Calculated properties

Calculations on Cs3Ir6Ge5Si (Imm2) with DFT (r2SCAN) yield a heat of formation of -0.4 eV/atom.
With r2SCAN0, we obtain for Sr16PdZr7O32 (P2/m) (non-spin-polarized) a mass density of 5.26 g cm⁻³.
With DFT (PBEsol), we obtain for K2Y2PtTiO8 (P21) a modulus of rigidity of 45 GPa and an E of 118 GPa.
Calculations on Li3Ca2AlAs2Se2 (P2/m) with r2SCAN+rVV10 yield a total magnetic moment per atom of 0.0 Bohr magnetons per atom.